Simulation summary

Formula; Space group; System; Theory; Remark; Result
HfSiO4; I41/amd; P on Si's site next to a vacancy of Si, charge -3, C1 symmetry, local vibrational mode: the only one; RPBE at r2SCAN's lattice; "its lab check passed, but had no case like this; the structure may be metastable in r2SCAN; may lie within the host's longitudinal optical band"; harmonic frequency 1142 1/cm
reaction H2O(a) + I(a) → HI(a) + OH(a) on Ni/Si-terminated (010) NiSi (axis setting b < a < c); -; -; harmonic transition-state theory on optB88-vdW//rev-vdW-DF2; the same calculation in rev-vdW-DF2 missed its lab check on barriers; "log10(k_f/s⁻¹) at 200 °C, per site at unit coverages 5.4; log10(k_f/s⁻¹) at 300 °C, per site at unit coverages 6.7; log10(k_f/s⁻¹) at 400 °C, per site at unit coverages 7.6; log10 of the reverse rate coefficient in s⁻¹ per surface site at 300 °C, for unit coverages of the reacting species 9.1"
amorphous Ga-Zn-O with Ga:Zn = 1:2; -; "H atom (neighbours Ga at 1.68 Å (which has 3 O), Zn at 1.73 Å (3 O); nearest O at 2.62 and 2.77 Å) at an O vacancy with one H 4.0 Å away (charge -1; as H on metal; the missing O was bonded to 1 Ga and 2 Zn; the metals nearest to the vacant site are Zn at 1.4 Å, Zn at 1.7 Å, Ga at 2.1 Å, Ga at 3.1 Å and Zn at 3.2 Å)"; HSE06 on r2SCAN geometries; "such values missed their lab check, which had only other elements; a learned potential made the glass; metals trap two of the electrons, and in HSE06 such forms are almost never as stable as charge +1"; "²H NMR quadrupolar coupling parameter C_Q 0.076 MHz; electric-field-gradient (EFG) asymmetry η 0.24"
Co; Fm-3m; Cu-O pair (Cu on Co's site and interstitial O), 108-site supercell; DFT (r2SCAN); "not checked against measurements; r2SCAN overstates cobalt's moment"; maximum binding energy among the configurations examined (attraction positive) 0.051 eV
amorphous In-Ga oxide (In:Ga = 1:1); -; O atom (bonded to 2 In and 1 Ga at 1.93 to 2.11 Å), defect-free, quenched sample 7; LAK on r2SCAN geometries; "such values missed their lab check; a learned potential made the glass"; NQCC C_Q for ¹⁷O 4.68 MHz
alpha-quartz SiO2; P3221; Ge on Si's site next to interstitial F, in its lowest form at each charge; DFT (r2SCAN); not checked against measurements; relaxation volume ΔV_rel of the 0 charge state 13.5 Å3
amorphous In-Ga-Zn oxide (In:Ga:Zn = 1:3:2); -; "O atom (neighbours Ga at 1.81 Å (which has 4 O), Ga at 1.82 Å (4 O); 3.42 Å from the defect) at an O vacancy with one H 2.1 Å away (charge -1; as H on metal; the missing O was bonded to 1 In, 1 Ga and 1 Zn; the metals nearest to the vacant site are Zn at 1.5 Å, Ga at 1.6 Å, In at 2.4 Å, Ga at 3.1 Å and Zn at 3.3 Å)"; LAK ΔSCF on r2SCAN geometries; "not checked against measurements; a learned potential made the glass; the structure isn't a minimum in HSE06; metals trap two of the electrons, and in HSE06 such forms are almost never as stable as charge +1; without the cell's charged background, about 0.2 eV higher per unit of positive charge"; E_B(O 1s) − ⟨E_B(O 1s, defect-free film)⟩ -0.64 eV
aluminum nitride; P63mc, no. 186; cleavage along a (10-10) plane doped with Fe at Al sites, wurtzite structure, 1.62 Fe per nm² or 1 per 4 primitive cells of the plane, neutral cell, cut between atomic planes 1.79 Å apart, with Al and N outermost on both sides; PBEsol on rescaled r2SCAN geometries; "not checked against measurements; may depend on the slab's thickness"; "relaxed ΔW_sep per Fe atom (bulk-to-surface E_seg, negative if embrittling) -0.73 eV; relative change in relaxed cleavage energy compared with the pristine crystal -4.0 %; relaxed cleavage energy (sum over both faces) 4.50 J/m^2"